Simulation summary

ZnMgBr4 (Cmmm, orthorhombic) / SevenNet-l3i5 (machine-learned potential) / ΔH_f: -1.19 eV atom⁻¹
TaNb2VO10 (Amm2) / GGA-PBEsol / largest O–ligand distance in the first coordination shell: 1.998 Å
CuIn (P4/mmm), started as P4/mmm / GGA-PBEsol / ΔH_f: 0.11 eV atom⁻¹
CrI2 (chromous iodide) (P21, monoclinic), ε_biax = +4.5% in the (010) plane / r2SCAN+D3(BJ) (remark: doubtful) / effective mass of electrons: 1.33 m0
GaB4P5 (Imm2, orthorhombic), external pressure of 0.5 GPa / PBE0@PBE (remark: doubtful: the step to a band edge, which was taken from another method's bands, may not hold here) / computed minimum vertical band gap: 1.696 eV
wurtzite indium monophosphide (P63mc, hexagonal), ε_biax = +2% in the (0001) plane / GFN1-xTB (tight binding) / min. optical phonon freq. at Γ (imag. as negative): 48.01 cm-1
WVN2 (Pmm2, orthorhombic), +2.4% (001) biaxial strain, out-of-plane dimension fixed / TPSS / DOS within ~0.2 eV of E_F: 0.503 states/eV per atom
Sc2YN3 (P-3m1), on the lattice of Sc2InN3 / GGA-PBE / DOS within ~0.2 eV of E_F: 0.027 states/eV per atom